{"compound": "rearranged form of amorphous SiO2 with F", "system": "one impact of a neutral 25 eV H atom, incident along the normal, aimed at a point 0.1 Å from the highest Si atom, on a line that passes 0.89 Å from F 0.8 Å above the top and 0.10 Å from Si 0.4 Å below the top, slab at 0 K, depths below the host's highest atom, negative above it", "method": "r2SCAN molecular dynamics", "remark": "one trajectory, not a mean; a learned potential made the glass", "kinetic energy (KE) of the bombarding particle after 5.6 fs [eV]": 5.56, "kinetic energy (KE) of the bombarding particle after 6.4 fs [eV]": 16.53, "kinetic energy (KE) of the bombarding particle after 7.4 fs [eV]": 21.62, "kinetic energy (KE) of the bombarding particle after 8.4 fs [eV]": 22.54, "kinetic energy (KE) of the bombarding particle after 9.3 fs [eV]": 22.78, "kinetic energy (KE) of the bombarding particle after 10.3 fs [eV]": 22.81}
{"compound": "1L-MoS2", "system": "one impact of a neutral 5 eV H atom, incident along the normal, on a line that passes 1.44 Å from S at the top and 1.89 Å from S at the top, slab at 0 K, depths below the host's highest atom, negative above it", "method": "r2SCAN molecular dynamics", "remark": "one trajectory, not a mean", "kinetic energy (KE) of the bombarding particle after 12.7 fs [eV]": 4.52, "kinetic energy (KE) of the bombarding particle after 16.8 fs [eV]": 4.77, "kinetic energy (KE) of the bombarding particle after 21.1 fs [eV]": 4.83, "kinetic energy (KE) of the bombarding particle after 27.1 fs [eV]": 4.91, "kinetic energy (KE) of the bombarding particle after 31.2 fs [eV]": 4.86}
{"compound": "W(100) without adsorbates", "system": "one impact of a neutral 8 eV He atom, incident along the normal, on a line that passes 1.46 Å from W at the top and 1.59 Å from W at the top, slab at 0 K, depths below the host's highest atom, negative above it", "method": "r2SCAN molecular dynamics", "remark": "one trajectory, not a mean", "kinetic energy (KE) of the bombarding particle after 0.7 fs [eV]": 7.94, "kinetic energy (KE) of the bombarding particle after 4 fs [eV]": 7.78, "kinetic energy (KE) of the bombarding particle after 7.4 fs [eV]": 7.38, "kinetic energy (KE) of the bombarding particle after 10.9 fs [eV]": 6.38, "kinetic energy (KE) of the bombarding particle after 14.9 fs [eV]": 3.86, "kinetic energy (KE) of the bombarding particle after 20.5 fs [eV]": 1.93}
{"compound": "Pt(111) without adsorbates", "system": "one impact of a neutral 4 eV Xe atom, incident at 45° from the normal, on a line that passes 1.69 Å from Pt at the top and 0.41 Å from Pt at the top, slab at 0 K, depths below the host's highest atom, negative above it", "method": "r2SCAN molecular dynamics", "remark": "one trajectory, not a mean", "kinetic energy (KE) of the bombarding particle after 1.3 fs [eV]": 4.06, "kinetic energy (KE) of the bombarding particle after 27.2 fs [eV]": 4.10, "kinetic energy (KE) of the bombarding particle after 53.7 fs [eV]": 4.11, "kinetic energy (KE) of the bombarding particle after 80.2 fs [eV]": 4.03, "kinetic energy (KE) of the bombarding particle after 107.3 fs [eV]": 3.53, "kinetic energy (KE) of the bombarding particle after 131 fs [eV]": 2.35}
{"compound": "graphite cut parallel to the (0001) plane", "system": "one impact of a neutral 5 eV Ar atom, incident at 60° from the normal, on a line that passes 1.42 Å from C at the top and 1.17 Å from C at the top, slab at 0 K, depths below the host's highest atom, negative above it", "method": "r2SCAN molecular dynamics", "remark": "the total energy wasn't well conserved; one trajectory, not a mean", "kinetic energy (KE) of the bombarding particle after 1.3 fs [eV]": 5.03, "kinetic energy (KE) of the bombarding particle after 15.6 fs [eV]": 4.99, "kinetic energy (KE) of the bombarding particle after 28.6 fs [eV]": 4.80, "kinetic energy (KE) of the bombarding particle after 41.6 fs [eV]": 4.43, "kinetic energy (KE) of the bombarding particle after 57.2 fs [eV]": 3.91, "kinetic energy (KE) of the bombarding particle after 65 fs [eV]": 3.67}
{"compound": "bare (-111)-oriented monoclinic HfO2 surface", "system": "one impact of a neutral 25 eV Cl atom, incident along the normal, on a line that passes 0.80 Å from O 1.2 Å below the top and 1.59 Å from Hf 1.2 Å below the top, slab at 0 K, depths below the host's highest atom, negative above it", "method": "r2SCAN molecular dynamics", "remark": "one trajectory, not a mean", "kinetic energy (KE) of the bombarding particle after 31.2 fs [eV]": 7.26, "kinetic energy (KE) of the bombarding particle after 40.4 fs [eV]": 4.49, "kinetic energy (KE) of the bombarding particle after 90.2 fs [eV]": 0.80, "kinetic energy (KE) of the bombarding particle after 116.6 fs [eV]": 1.21, "kinetic energy (KE) of the bombarding particle after 140.2 fs [eV]": 1.22, "kinetic energy (KE) of the bombarding particle after 203.8 fs [eV]": 0.51}
{"compound": "bare Si(100)-p(2×2) surface with asymmetric dimers", "system": "one impact of a neutral 25 eV Ar atom, incident along the normal, aimed at a point 0.1 Å from the highest Si atom, on a line that passes 0.10 Å from Si at the top and 1.82 Å from Si 1.4 Å below the top, slab at 0 K, depths below the host's highest atom, negative above it", "method": "r2SCAN molecular dynamics", "remark": "one trajectory, not a mean", "kinetic energy (KE) of the bombarding particle after 1.2 fs [eV]": 24.99, "kinetic energy (KE) of the bombarding particle after 7.1 fs [eV]": 24.82, "kinetic energy (KE) of the bombarding particle after 13.1 fs [eV]": 23.92, "kinetic energy (KE) of the bombarding particle after 19.2 fs [eV]": 21.15, "kinetic energy (KE) of the bombarding particle after 26.4 fs [eV]": 8.02, "kinetic energy (KE) of the bombarding particle after 28 fs [eV]": 5.11}
{"compound": "Cu(111) without adsorbates", "system": "one impact of a neutral 5 eV H atom, incident along the normal, on a line that passes 0.71 Å from Cu at the top and 1.90 Å from Cu at the top, slab at 0 K, at the moment of the greatest force on the projectile", "method": "r2SCAN molecular dynamics", "remark": "the total energy wasn't well conserved; one trajectory, not a mean; leaves out the loss to the electrons, which may be larger", "projectile's kinetic energy [eV]": 3.32}